At the r2SCAN level, the Cr-Pd-Au compound CrPd₃Au₂ in Cmmm, no. 65 shows a Cr 3d partial density of states at the Fermi level per eV per Cr atom of 1.19, a Pd 4d partial density of states at the Fermi level per eV per Pd atom of 0.57 and an Au 5d partial density of states at the Fermi level per eV per Au atom of 0.16.
At the r2SCAN level, LiSc₂NbN₄ (lithium scandium niobium nitride) in Fmm2, no. 42 shows an electron effective mass of 0.59 mₑ.
At the r2SCAN level, Ca₂InN₂ (calcium indium nitride) in C2/m, no. 12 shows a shear elastic modulus of 47.0 GPa, an E of 116 GPa, a Poisson ratio (ν) of 0.24, a density ρ of 4.26 g/cm3, a modulus of hydrostatic compression of 69.1 GPa and an elastic anisotropy (universal index) of 0.59.
At the r2SCAN level, the Hf-Pd-Al compound HfPd₁₂Al₃ in P4/mmm, no. 123 shows an average QTAIM atomic volume of Hf of 12.2 Å³, an average QTAIM atomic volume of Pd of 16.9 Å³ and an average QTAIM atomic volume of Al of 7.5 Å³.